Computed values

H₄CrO₂I₂ [Pmna], at 2.5 GPa by hybrid DFT (HSE06) => computed energy band gap 2.7 eV
Mg₄NiPdGe₂ [P6̄m2] by DFT (r2SCAN) => computed energy band gap 0.0 eV
BaMoO4 [I41/a], at 16 GPa by TASK => computed energy band gap 4.9 eV; vs lab value: BaMoO4 (scheelite, I41/a) at ambient pressure: optical gap = 4.3 eV (powder, solid-state synthesis at 900 C, crystallite size 154 nm, UV-Vis absorption)
Cu2ZnGeTe4 [I-42m], +1.12% shear strain between [001] and [100] by hybrid DFT (HSE06) => computed energy band gap 0.4 eV